Computed values

Task: estimate the DFT-r2SCAN result for an fcc Cu bicrystal with Σ9 (221)[1-10] symmetric tilt grain boundaries (uniaxially strained along the GB normal at 0 K with no lateral relaxation, 80-site bicrystal, minimum width 5.1 Å, GB spacing 12 Å, kinetic-energy cutoff 450 eV, strain from the length of the clean bicrystal) (remark: not fully relaxed).
Answer: max. cavity radius r_max (to nearest nucleus, ε = 18%) 2.8 Å and largest lateral relative displacement of neighbouring atom pairs at 18% strain 1.9 Å

Q: What does DFT-r2SCAN give for the Σ = 3 (111) symmetric tilt boundary about [1-10] in bcc tungsten decorated with interstitial phosphorus (1 P per 0.17 nm² of GB, tension ⊥ GB, 0 K, fixed lateral cell, 30-site bicrystal, min. lateral size 4.5 Å, GB–GB distance 14 Å, ε = 0 at the clean bicrystal's length) (remark: not fully relaxed)?
A: The max. cavity radius r_max (to nearest nucleus, ε = 27%) is 2.8 Å and the largest lateral relative displacement of neighbouring atom pairs at 27% strain is 2.4 Å.

Q: What does DFT-r2SCAN give for the Ru (11-22)[1-100] STGB (hcp) (uniaxially strained along the GB normal at 0 K with no lateral relaxation, 44-site bicrystal, minimum width 4.7 Å, GB spacing 13 Å, kinetic-energy cutoff 450 eV, strain from the length of the clean bicrystal) (remark: not fully relaxed)?
A: The max. cavity radius r_max (to nearest nucleus, ε = 21%) is 2.5 Å and the largest lateral relative displacement of neighbouring atom pairs at 21% strain is 1.9 Å.